First-principles data

The (010) surface of C2H6CdO6 (P21/c) (ending in HO over O, from the bulk band edges) was studied in HSE06, where its ionization potential equals 8.12 eV. Ca on Y's site in YF3 (P63/m) was studied in r²SCAN with HSE06 band edges (remark: further charges may be stable), where its unpaired-electron count n$_{unp}$ at a net charge of 0 equals 1 and its unpaired-electron count n$_{unp}$ at a net charge of -1 equals 0.00.